Crystal	System	Functional	Remark	H_rel (298 K, separated reactants as zero) [kJ/mol]
entrance-channel complex of the gas-phase Si(CH3)3(OCH3) + HOSiH2OSiH2OH → Si(CH3)3(OSiH2OSiH2OH) + CH3OH reaction	singlet; path: proton relay through the neighboring OH; second reactant: a molecular model of a pair of neighbouring silanols; surface modeled: silica	PBE0-D3(BJ)//ωB97X-D3(BJ)	not checked against measurements	-50.3
reactant complex of the gas-phase reaction HfCp2Cl2 + Si(OH)(CH3)(OSiH3)2 → Hf(OSi(CH3)(OSiH3)2)Cp2Cl + HCl	singlet; second reactant: a molecular model of a silanol beside a methyl; surface modeled: a low-k organosilicate	PBE0-D3(BJ)//ωB97X-D3(BJ)	not checked against measurements	-44.2
the reactant complex of the gas-phase ligand exchange MoO2Cl2 + Al(N(CH3)2)3 → MoO2(N(CH3)2)Cl + Al(N(CH3)2)2Cl	singlet	PW6B95-D3(BJ)//ωB97X-D3(BJ)	not checked against measurements	-134.2
encounter complex for gas-phase conversion of ReCl5 and Si2H6 into ReHCl4 and SiH3SiH2Cl by ligand exchange	2S+1 = 3	r2SCAN-D4//ωB97X-D3(BJ) (ωB97X-V for some structures)	not checked against measurements; strong spin-orbit coupling is left out	-10.7
complex of WHCl5 with Al(CH3)2Cl formed when WCl6 and AlH(CH3)2 exchange ligands in the gas phase	in the singlet electronic state	ωB97M-V//ωB97X-D3(BJ)	not checked against measurements	-163.8
reactant complex of the gas-phase oxidative addition Rh(hfac)(CO) + NH3 → RhH(hfac)(NH2)(CO)	singlet; hfac: hexafluoroacetylacetonate	PW6B95-D3(BJ)//ωB97X-D3(BJ)	not checked against measurements	-170.9
reactant complex of the gas-phase reaction HfCpCl3 + SiH3OH → Hf(OSiH3)CpCl2 + HCl	singlet; second reactant: a molecular model of a lone silanol, in its smallest model; surface modeled: silica	r2SCAN-D4//ωB97X-D3(BJ)	not checked against measurements	-41.0
post-reactive complex in the gas-phase reaction of IrF6 with HCOOH to give Ir(HCOO)F5 and HF	spin quartet	PBE0-D3(BJ)//ωB97X-D3(BJ)	not checked against measurements; strong spin-orbit coupling is left out	24.3
reactant complex of the gas-phase oxidative addition Rh(acac)(CO) + SiH2Cl2 → RhH(SiHCl2)(acac)(CO)	singlet; acac: acetylacetonate	PBE0-D3(BJ)//ωB97X-D3(BJ)	not checked against measurements	-85.4
reactant complex of the gas-phase reaction Hf(CH3O)(MeCp)2(CH3) + Si(OH)(NH2)3 → Hf(OSi(NH2)3)(MeCp)2(CH3) + CH3OH	singlet; second reactant: a molecular model of a silanol on nitride; surface modeled: silicon nitride	ωB97M-V//ωB97X-D3(BJ)	not checked against measurements	-40.4
reactant-side complex (gas-phase ligand exchange, NbCl5 + SiH3N(CH3)2 → Nb(N(CH3)2)Cl4 + SiH3Cl)	in the singlet electronic state	PW6B95-D3(BJ)//ωB97X-D3(BJ)	not checked against measurements	-76.5
the reactant complex of the gas-phase oxidative addition RhCl(PF3)2 + H2O → RhH(OH)Cl(PF3)2	singlet	PW6B95-D3(BJ)//ωB97X-D3(BJ)	not checked against measurements	-96.6
reactant complex of the gas-phase ligand exchange Nb((CH3)3CN)(N(CH3)2)3 + BH3 → NbH((CH3)3CN)(N(CH3)2)2 + BH2N(CH3)2	in the singlet electronic state	ωB97M-V//ωB97X-D3(BJ)	not checked against measurements	-159.9
product complex of the gas-phase reaction Si(CH3)3(N(CH3)2) + Si(OCH3)(OSiH3)3 → Si(CH3)3(OCH3) + Si(OSiH3)3(N(CH3)2)	singlet; second reactant: a molecular model of a methoxy group; surface modeled: silica	r2SCAN-D4//ωB97X-D3(BJ)	not checked against measurements	-31.4
product complex of the gas-phase silylation Ir(EtCp)(cod) + SiH4 → Ir(SiH3)(cod) + EtCpH	singlet; EtCpH: 1-ethylcyclopentadiene, cod: 1,5-cyclooctadiene	ωB97M-V//ωB97X-D3(BJ)	not checked against measurements	-12.5
encounter complex for gas-phase conversion of Al(CH3)2Cl and Al(C2H5)3 into Al(C2H5)(CH3)2 and Al(C2H5)2Cl by ligand exchange	in the singlet electronic state	ωB97M-V//ωB97X-D3(BJ)	not checked against measurements	-89.1